Compound & Case & Theory & Remark & Result \\
\hline
interstitial H in a stack of monoclinic HfO2(010) between Mo(110) electrodes with 5.6 more O per nm² & 10.4 Å from the electrode's outer plane at interface 2, in the monoclinic HfO2, 9.4×10¹³ per cm² & r²SCAN & one site in one model; only one void was searched; not checked against measurements & formation energy at the electrode's Fermi level (against H2 molecules) 1.38 eV \\
interstitial-type O defect in an electrode/dielectric/electrode stack of Ru(0001) and amorphous HfO₂ & 1.5 Å from the electrode's outer plane at interface 2, 10.5×10¹³ per cm² & LAK & one site in one model; far spins add noise; not checked against measurements & formation energy at the electrode's Fermi level (against O2 molecules) -3.16 eV \\